Calculated properties

1. TiNbO$_3$N (No. 1): r²SCAN magnetization M 0.00 μ_B/atom